crystal, symmetry, method, remark, enthalpy of mixing ΔH_mix from the P-3m1 end members Mg2SiO4 and Mg2GeO4 [meV per atom]
Mg4SiGeO8, P3m1, HSE, doubtful: it includes the strain energy of another functional's geometry, 0.993